Crystal  Space group  System  Method  Remark  Surface energy σ [J m⁻²]
(0001)-oriented Cu2Sn3 surface  R-3c  d_slab = 5.2 Å  PET-OMat-S (machine-learned potential)  -  0.69
(110)-oriented CoNiSi surface  Pnma  d_slab = 4.4 Å  r2SCAN  -  2.09
(11-20)-oriented SrRuAlO6 surface  P312  d_slab = 5.0 Å  PBEsol  -  0.63
(100)-oriented Zr3W3N4 surface  C2  d_slab = 7.8 Å  HSE12s  doubtful: it includes the strain energy of another functional's geometry  2.10
(100)-oriented ZrFe4Si2 surface  P4_2/mnm  d_slab = 10.3 Å  PET-OMat-S (machine-learned potential)  -  2.54
Ti2CrCo  P4/mmm  (110) surface, 6.3 Å film  PBEsol  -  2.57
Hf2N2O  P21/m  (010) surface, 6.8 Å film  SevenNet-l3i5 (machine-learned potential)  -  1.39
(100)-oriented YPdBC surface  P4/nmm  d_slab = 9.3 Å  r2SCAN  -  1.90
(10-10)-oriented Sr2Ni3 surface  P-3m1  d_slab = 3.5 Å  PBEsol  -  1.21
(110)-oriented Au5Cu3 surface  P4/mmm  d_slab = 10.0 Å  MACE-MPA-0 (machine-learned potential)  -  0.97
(11-20)-oriented YNbN2 surface  P6_3/mmc  d_slab = 6.3 Å  PET-OMat-S (machine-learned potential)  -  2.00
(001)-oriented Nb5C2 surface  C2/c  d_slab = 13.6 Å  r²SCAN+SOC  doubtful: it includes the strain energy of another functional's geometry  2.48
(110)-oriented ScNiSn surface  F-43m  d_slab = 8.6 Å  PBEsol  -  1.42
Zr3S  Cmcm  (010) surface, 5.0 Å film  mBEEF  doubtful: it includes the strain energy of another functional's geometry  1.71
(110)-oriented TaMn2Ge surface  Fm-3m  d_slab = 4.2 Å  r²SCAN+rVV10  -  1.94
Mg2AgAlS4  I-42m  (100) surface, 11.3 Å film  PBEsol+D3(BJ)  doubtful: it includes the strain energy of another functional's geometry  1.19
(100)-oriented BaScAu surface  P4/nmm  d_slab = 9.6 Å  BEEF-vdW  doubtful: it includes the strain energy of another functional's geometry  0.71
(100)-oriented ScZrTaO6 surface  P4_2nm  d_slab = 7.2 Å  PBEsol  -  1.21
(100)-oriented ZrPd6Au2 surface  C2/m  d_slab = 4.2 Å  EAM (force field)  -  1.58
YScGa  P4/nmm  (100) surface, 6.4 Å film  HSEsol  doubtful: it includes the strain energy of another functional's geometry  1.34
(001)-oriented BaCu2HfSe4 surface  I222  d_slab = 8.5 Å  HISS  doubtful: it includes the strain energy of another functional's geometry  0.18
SrCaCu2As2  P-3m1  (11-20) surface, 4.2 Å film  HSE06  -  0.90
(010)-oriented R-Nb2O5 surface  -  d_slab = 9.6 Å  PBEsol  -  0.79
(10-10)-oriented CsIBr2 surface  R-3m  d_slab = 7.4 Å  HSE06  -  0.07
(100)-oriented ZrZn2Sb surface  I-4m2  d_slab = 7.9 Å  PBEsol  -  1.37
(100)-oriented CaPt2AlSi surface  P4/nmm  d_slab = 16.5 Å  HSE06  doubtful: it includes the strain energy of another functional's geometry  1.11
(100)-oriented TbOCl surface  P4/nmm  d_slab = 5.8 Å  r2SCAN  doubtful: the cell isn't fully relaxed  0.98
Ag3Al  P-6m2  (11-20) surface, 8.7 Å film  AM05  doubtful: it includes the strain energy of another functional's geometry  1.32
Fe3Pt2Pd  P4/mmm  (101) surface, 10.4 Å film  MS-PBEl  doubtful: it includes the strain energy of another functional's geometry  2.14
(111)-oriented fluorite-type AuGa2 surface  -  d_slab = 3.5 Å  PET-MAD-S 1.6 (machine-learned potential)  -  0.67
(100)-oriented BaZnTiSe4 surface  P4/nbm  d_slab = 4.1 Å  vdW-DF-cx  doubtful: it includes the strain energy of another functional's geometry  0.36
(11-20)-oriented MoRu2Co surface  P-6m2  d_slab = 6.7 Å  r2SCAN  -  2.55